DFT results

Crystal; Symmetry; Case; Method; Remark; Net spin moment of the cell [μB]; Largest spin moment on one atom [μB]
SiO2 (silicon(IV) oxide); Ima2, orthorhombic; O-site N (N_O) (site 3 of 3), 6.25% N; r2SCAN+D4; -; 1; 0.575
GeN8Si4Sn; P1, triclinic; Si-site Ga (Ga_Si) (site 4 of 4), 1 in 8; RPBE; doubtful; 0.459; 0.047
TiS3 (titanium trisulphide); P21/m, monoclinic; S-site N (N_S) (site 2 of 3), 1 in 24; r2SCAN+D3(BJ)-ATM; -; 0.999; 0.072
Al3Ga2InN6; Cm, monoclinic; neutral Al monovacancy (V_Al) (site 2 of 3), 36-atom cell; r²SCAN; -; 3.001; 0.504